DFT results

DFT (r2SCAN) gives a (0001)-oriented NiPt2 surface (space group R-3m) (slab: large) an adsorption energy of F by r2SCAN of 0.81 eV.